Calculated properties

We ran rev-vdW-DF2 on SiH2I adsorbed on Ru/Si-terminated CsCl-type RuSi(110) precovered with 6.2 CO per nm² (simulation cell of 0.97 nm² in the surface plane) and found that its closest Si(ads)–Ru(surf) contact is 2.39 Å, its nearest-neighbour distance from adsorbate Si to surface Si is 2.82 Å, its closest H(ads)–Ru(surf) contact is 1.77 Å, its length of the longest Si-H bond within the adsorbed species is 1.67 Å and its Si-I bond length of the adsorbed species is 2.48 Å.
When BuOH adsorbed on amorphous SiO2 with 4.1 F per nm² (intact molecule, surface coverage 0.69 nm^-2) is calculated with ωB97M-V//r2SCAN+rVV10 (remark: not checked against measurements; one small patch, and a learned potential made the glass; the surface is metastable, as it has a lower form), the E_slab+ads − E_slab − E_ads,free is -0.72 eV.
When a Ga atom (in CH3Ga; bonded to C, and to 3 Co of the surface) of reacted GaMe3 (split into CH3Ga (on Co) and 2 × CH3 (on Co)) on bare Co(0001) (coverage 1.19 per nm²) is calculated with r2SCAN+rVV10 (remark: other products may be lower), the internuclear distance of the gallium-carbon bond is 1.95 Å, the Ga(adsorbate)-Co(surface) bond distance is 2.41 Å and the z − z(top heavy atom of the adsorbate-free surface) is 1.9 Å.
We ran r2SCAN+rVV10//rev-vdW-DF2 on Ni(CH3NC(CH2)NCH3) adsorbed on Si-terminated NiSi2(111) (remark: the same calculation in rev-vdW-DF2 missed its lab check; some starts fell apart, so it may be short-lived) and found that its ΔE_form (ref. Ni(s), CH4(g), NH3(g), H2(g)) is 4.15 eV.
When the reaction Ru(dmpd)2(g) + 39 O3(g) → Ru(s) + 14 CO2(g) + 39 O2(g) + 11 H2O(g) (dmpd: 2,4-dimethylpentadienyl) is calculated with CCSD(T) with measured sublimation enthalpies, the 298 K reaction enthalpy is -144.54 eV.
We ran LDA on anatase TiO2 with 2 Ga for Ti and 2 Ta for Ti in 8 formula units (lowest arrangement found, stress-free, space group C2/m, the ideal anatase cell's axes a ≤ b) (remark: the same calculation in PBEsol on the r2SCAN+rVV10 structure missed its lab check) and found that its aa component of the electronic dielectric tensor is 5.73, its relative permittivity at optical frequencies for E ∥ b is 5.56 and its electronic (ion-clamped) permittivity along c is 5.27.
We ran PBE0-D3(BJ)/SMD//B3LYP-D4 on Si-Ge bond breaking by H2O in the water-solvated SiH(GeH3)(SiH3)-GeH3 cluster model of SiGe (associative pathway in pure water, 3 extra explicit H2O) (remark: this method missed its lab check; rough, as its top isn't a saddle; ωB97M-V's barriers for Ge and SiGe are far above those from measured etch rates) and found that its Gibbs free energy barrier at 25 °C (largest rise from the reactants or any preceding minimum) is 124.1 kJ mol⁻¹ and its base-10 logarithm of the per-bond Eyring rate (s⁻¹) in neat water at 25 °C is -9.0.
When tetragonal (P42/nmc) ZrO2 with Ce on 12.5% of the cation sites (clamped to the polar phase's (111) plane at +2% biaxial strain, in its own lowest orientation, one quasi-random Zr28Ce4O64 cell) is calculated with r2SCAN+rVV10 (remark: the tetragonal cell is distorted, and is tetragonal only on average), the average Z*_Born(Ce) is 5.46 e, the average Z*_Born(Zr) is 5.45 e and the average Z*_Born(O) is -2.72 e.
We ran PBEsol on t-phase ZrO2 (space group P42/nmc) with 6.25 cation% La and 3.12 cation% Mo (unstressed, disorder represented by a single Zr29La2MoO64 quasirandom cell) (remark: not checked against measurements) and found that its direction-averaged optical permittivity is 5.61.
When Cu2O5Sr2 [Pbam] (structure optimized with r2SCAN, axes chosen so that b > a > c) is calculated with LAK (remark: it has a gap, or nearly one, in some functional, so may be no metal), the G/A (ballistic) across (001) is 0.119 ×10¹⁵ S/m², the G/A (ballistic) across (100) is 0.0677 ×10¹⁵ S/m², the G/A (ballistic) across (010) is 0.0530 ×10¹⁵ S/m², the G/A (ballistic) across (110) is 0.0684 ×10¹⁵ S/m², the G/A (ballistic) across (101) is 0.109 ×10¹⁵ S/m² and the G/A (ballistic) across (011) is 0.115 ×10¹⁵ S/m².
We ran harmonic transition-state theory on r2SCAN+rVV10//rev-vdW-DF2 on the CH2C + O → CHC + OH reaction with all species adsorbed on Rh(111) (remark: the same calculation in rev-vdW-DF2 missed its lab check on barriers; the slab's lower magnetic state isn't used) and found that its log10 of the site-normalized forward rate constant in s⁻¹ at unit coverages, 200 °C is -2.8, its log10 of the site-normalized forward rate constant in s⁻¹ at unit coverages, 300 °C is 0.1, its log10 of the site-normalized forward rate constant in s⁻¹ at unit coverages, 400 °C is 2.0 and its log10 of the reverse rate constant in s⁻¹ at 300 °C, per site at unit coverages is 3.7.
We ran r2SCAN on the Co_Al defect in Al7GaN8 [Cm] (atomically ordered alloy, substitution at the 2a Wyckoff site, 4 neighbouring N atoms, average site–N distance 1.90 Å) and found that its Q_Bader(Co), q = +2 is 1.32 e, its Q_Bader(Co), q = 0 is 1.34 e and its Q_Bader(Co), q = -1 is 1.08 e.